DFT results

1. Cs3H2I3 (P-1): r²SCAN with spin–orbit coupling valence-band spin splitting 0.00 meV, coefficient α of the SOC-induced valence-band spin splitting 0.00 eV Å, conduction-band spin splitting 0.00 meV, conduction-band spin-splitting constant α 0.00 eV Å
2. aluminum monoselenide (R-3m): r²SCAN with spin–orbit coupling valence-band spin splitting 0.00 meV, coefficient α of the SOC-induced valence-band spin splitting 0.00 eV Å, conduction-band spin splitting 0.00 meV, conduction-band spin-splitting constant α 0.00 eV Å
3. Li2TlIO6 (R3): r²SCAN with spin–orbit coupling valence-band spin splitting 9 meV, coefficient α of the SOC-induced valence-band spin splitting 0.05 eV Å, conduction-band spin splitting 0.00 meV
4. magnesium arsenide (R-3c): r²SCAN with spin–orbit coupling valence-band spin splitting 0.00 meV, coefficient α of the SOC-induced valence-band spin splitting 0.00 eV Å, conduction-band spin splitting 0.00 meV, conduction-band spin-splitting constant α 0.00 eV Å
5. NaGaSi3O8 (P-1): r²SCAN with spin–orbit coupling valence-band spin splitting 0.00 meV, coefficient α of the SOC-induced valence-band spin splitting 0.00 eV Å, conduction-band spin splitting 0.00 meV, conduction-band spin-splitting constant α 0.00 eV Å
6. RbLuSiS4 (Pnma): r²SCAN with spin–orbit coupling valence-band spin splitting 0.00 meV, coefficient α of the SOC-induced valence-band spin splitting 0.00 eV Å, conduction-band spin splitting 0.00 meV, conduction-band spin-splitting constant α 0.00 eV Å
7. CsBa2(N3)5 (Pnma): r²SCAN with spin–orbit coupling valence-band spin splitting 0.00 meV, coefficient α of the SOC-induced valence-band spin splitting 0.00 eV Å, conduction-band spin splitting 0.00 meV, conduction-band spin-splitting constant α 0.00 eV Å
8. Bi(TeO3)F (Pca21): r²SCAN with spin–orbit coupling valence-band spin splitting 13 meV, conduction-band spin splitting 140 meV, conduction-band spin-splitting constant α 1.0 eV Å
9. Zr(BH4)4 (P-43m): r²SCAN with spin–orbit coupling valence-band spin splitting 0.00 meV, conduction-band spin splitting 0.00 meV
10. KInSe2 (C2/c): r²SCAN with spin–orbit coupling valence-band spin splitting 0.00 meV, coefficient α of the SOC-induced valence-band spin splitting 0.00 eV Å, conduction-band spin splitting 0.00 meV, conduction-band spin-splitting constant α 0.00 eV Å
11. Pb5ZnGa6S15 (Ama2): r²SCAN with spin–orbit coupling valence-band spin splitting 1 meV, conduction-band spin splitting 160 meV
12. aluminum vanadate (P-1): r²SCAN with spin–orbit coupling valence-band spin splitting 0.00 meV, coefficient α of the SOC-induced valence-band spin splitting 0.00 eV Å, conduction-band spin splitting 0.00 meV, conduction-band spin-splitting constant α 0.00 eV Å
13. CsLiAs (C2/m): r²SCAN with spin–orbit coupling valence-band spin splitting 0.00 meV, coefficient α of the SOC-induced valence-band spin splitting 0.00 eV Å, conduction-band spin splitting 0.00 meV, conduction-band spin-splitting constant α 0.00 eV Å
14. SrRhH5 (Pbcm): r²SCAN with spin–orbit coupling valence-band spin splitting 0.00 meV, coefficient α of the SOC-induced valence-band spin splitting 0.00 eV Å, conduction-band spin splitting 0.00 meV, conduction-band spin-splitting constant α 0.00 eV Å
15. Sn2(BF4)F3 (Pnma): r²SCAN with spin–orbit coupling valence-band spin splitting 0.00 meV, coefficient α of the SOC-induced valence-band spin splitting 0.00 eV Å, conduction-band spin splitting 0.00 meV, conduction-band spin-splitting constant α 0.00 eV Å
16. Ba7H12Br2 (P-6): r²SCAN with spin–orbit coupling valence-band spin splitting 0.00 meV, conduction-band spin splitting 0.00 meV